Calculated properties

NiPtCo2Al8 (P422)
functional: DFT-LDA
remark: doubtful: it includes the strain energy of another functional's geometry
excess enthalpy over a mechanical mixture of I422 PtCoAl4 and I422 NiCoAl4: -1.783 meV atom⁻¹